First-principles data

crystal, case, functional, remark, result
"hydroxylated α-Al2O3(1-102), with 4.1 terminal OH and 4.1 bridging OH per nm²", "band of the bend of OH bonded to Al (4 modes per cell) at the reacting site before the step O-H* + HfCl4 → O-HfCl3* + HCl, 1.2 nm² cell", rev-vdW-DF2, such values missed their lab check in r2SCAN+rVV10, intensity-weighted band center in the harmonic approximation 746 cm-1
β-Si3N4(0001) with 6.0 NH2 and 6.0 NH per nm², "gain peak (mostly the N-H stretch of NH bonded to two Si) in the infrared difference spectrum (after less before, reacting groups only, field normal to the surface, 20 cm-1 line width) of the step N-H* + HfCl4 → N-HfCl3* + HCl, 1.5 nm² cell", r2SCAN+rVV10, such values missed their lab check in r2SCAN+rVV10; the product may have lower forms, harmonic wavenumber 3521 cm-1
α-cristobalite SiO2(101) surface with 4.9 single silanol groups per nm², "band of the O-H stretch of OH bonded to Si (one mode per cell) at the reacting site before the step Zr-O-H* + HfCl4 → Zr-O-HfCl3* + HCl (earlier: ZrCl4 binds at O-H and loses Cl as HCl, then H2O replaces the grafted group's Cl with OH, releasing HCl (three times)), 1.6 nm² surface cell", PBEsol, such values missed their lab check in r2SCAN+rVV10, harmonic wavenumber 3670 cm-1
amorphous InGaZnO4 with 6.9 OH per nm², "band of the O-H stretch of hydrogen-bonded OH bonded to Ga and In (one mode per cell) at the reacting site before the step O-AlCl2* + H2O → O-AlCl(OH)* + HCl (earlier: AlCl3 monomer binds at O-H and loses Cl as HCl), 1.2 nm² cell", rev-vdW-DF2, "such values missed their lab check in r2SCAN+rVV10; one small patch, and a learned potential made the glass", harmonic wavenumber 3200 cm-1